Within HSE06 (partly with r2SCAN force constants) + T-matrix and Boltzmann transport, a W_Zn center in ZnInGaO₄ [R3m, no. 160] (ordered structure, charge state +4, phonon-carrier scattering neglected, directionally averaged) (remark: the same calculation in r2SCAN missed its lab check on dopants that give free carriers; the defect's scattering is probably a little low; the real, disordered material conducts heat much less well) is found to have a threshold defect concentration (lowering the lattice thermal conductivity at 300 K by 10%) of 1.1e+19 cm⁻³ and a threshold defect concentration (lowering the lattice thermal conductivity at 300 K by 50%) of 2.3e+20 cm⁻³.